Q: What does DFT-HSE06 give for the vacancy-Cl pair (V<sub>O</sub>–Cl<sub>O</sub>) in monoclinic zirconia (charge 0, spin 1/2, on the O site with 3 Zr at a mean 2.09 Å and the O site with 3 Zr at a mean 2.09 Å, about C1 symmetry, nucleus: Zr with 6 O at 2.03 to 2.32 Å and 1 Cl at 2.47 Å, 4.59 Å from the atom with the most spin) (remark: hardly checked against measurements for such a metal; much of the isotropic part may be the PAW potential's error; the isotropic part is numerically unsure by about 3 MHz; the orbital term is left out, and may be large; the isotropic part lacks core polarization)?
A: The principal ⁹¹Zr hyperfine value (smallest in size) is -4.86 MHz, the principal ⁹¹Zr hyperfine value (middle in size) is -5.12 MHz and the principal ⁹¹Zr hyperfine value (largest in size) is -7.05 MHz.

Task: estimate the DFT-HSE06 result for the Ta-La pair (Ta<sub>Hf</sub>–La<sub>Zr</sub>) in HZO (Pc) (polar orthorhombic phase, Hf and Zr in alternate (001) planes, charge +1, spin 1/2, about C1 symmetry, nucleus: Zr with 7 O at 2.02 to 2.27 Å, 2.12 Å from the atom with the most spin) (remark: a lower, rearranged state exists; the isotropic part is numerically unsure by about 3 MHz; the isotropic part lacks core polarization).
Answer: principal ⁹¹Zr hyperfine value (smallest in size) 14.4 MHz, principal ⁹¹Zr hyperfine value (middle in size) 16.4 MHz and principal ⁹¹Zr hyperfine value (largest in size) 17.6 MHz